Calculated properties

cobalt disilicide in Fm-3m, substrate-free layer, 3.01 nm thick, parallel to the (110) plane, 16 atomic layers by RPBE on rescaled r2SCAN geometries => density of states at the Fermi level 0.411 states/(eV atom)
gold in Fm-3m, isolated [110] wire in vacuum, 1.33 nm in diameter,, 23 atoms per repeat by PBEsol + non-self-consistent spin-orbit coupling on rescaled r2SCAN geometries => density of states at the Fermi level 0.298 states/(eV atom)
TiSi2 in Fddd, free-standing 0.56 nm diameter [001] nanowire, with a the shortest axis and c the longest, 15 atoms per repeat, as Ti5Si10 by RPBE on rescaled r2SCAN geometries (remark: partly reconstructed from the ideal cut) => Fermi-level density of states D(EF) after broadening (EF lying in the energy gap) 0.310 states/(eV atom)
platinum in Fm-3m, substrate-free layer, 1.13 nm thick, parallel to the (111) plane, 5 atomic layers by r2SCAN on rescaled PBEsol geometries => density of states at the Fermi level 2.52 states/(eV atom)
vanadium disilicide in P6222, substrate-free layer, 0.74 nm thick, parallel to the (10-10) plane, 11 atomic layers, both faces Si-terminated and cut 0.64 Å above the next Si layer by RPBE on rescaled r2SCAN geometries => density of states at the Fermi level 0.577 states/(eV atom)
titanium monosilicide in Pnma, vacancies created by randomly removing Ti atoms, 12.0 per 100 lattice sites, or 24% of the Ti sites by GGA-PBEsol => density of states at the Fermi level 0.58 states/(eV atom)
tungsten disilicide in I4/mmm, substrate-free layer, 0.68 nm thick, parallel to the (110) plane, 3 atomic layers, with 5.6 F atoms/nm² adsorbed in an ordered layer on the top face by RPBE on rescaled r2SCAN geometries => DOS at EF per conductor atom 0.699 states/(eV atom)
Mo in Im-3m, free-standing 0.67 nm thick (110) film, 3 atomic layers, with 7.1 Cl atoms/nm² adsorbed in an ordered layer on the top face by RPBE on rescaled r2SCAN geometries => DOS at EF per conductor atom 1.04 states/(eV atom)